First-principles data

r²SCAN predicts that the recoil ejection of MoCl from the surface of (110)-oriented molybdenum with 7.2 × 10¹⁴ chlorine atoms/cm² added to its bare surface (kick along the outward normal to the group MoCl as a whole with ligands that it shared with its neighbours, which has 10 Mo-Mo, 1 Mo-Cl and 2 Cl-Mo bonds to the surface and whose Mo lies 1.90 Å below the highest atom, 0.84 nm² cell at 0 K) has a mean length of the Mo-Mo bonds anchoring it to the surface, before the kick of 2.90 Å, a d(Mo–Cl) for the bond to the surface before the kick of 2.67 Å, a pre-kick mean Cl-Mo bond length to the surface of 2.52 Å, a d_Mo–Cl (intragroup, before kick) of 2.68 Å, a net Bader charge on the group before the kick of -0.34 e and a Bader charge on the kicked Mo atom before the kick of 0.24 e.